{"formula": "BeZnGe2As4", "sg": "I-42m", "xc": "r²SCAN + spin-orbit coupling", "remark": "The undoped crystal's own electrons and holes change the coefficient by 10 μV/K or more up to 10¹⁹ per cm³ at 300 K, up to 10²⁰ at 600 K and up to 10²⁰ at 900 K, and the second set's often at heavier doping and lower temperature too. Those values, of which some even have their sign reversed, hang on the gap, and on giving electrons and holes the same relaxation time. r2SCAN can close a real gap. HSE06 gives these bands a gap of 0.37 eV", "σaa/τ at zero doping and T = 300 K [×10¹⁸ per Ω m s]": 0.70, "σaa/τ at zero doping and T = 600 K [×10¹⁸ per Ω m s]": 2.4, "σaa/τ at zero doping and T = 900 K [×10¹⁸ per Ω m s]": 5.2, "undoped electrical conductivity over relaxation time along the c axis at room temperature [×10¹⁸ per Ω m s]": 0.56, "undoped electrical conductivity over relaxation time along the c axis at 600 K [×10¹⁸ per Ω m s]": 2.0, "undoped electrical conductivity over relaxation time along the c axis at 900 K [×10¹⁸ per Ω m s]": 4.3}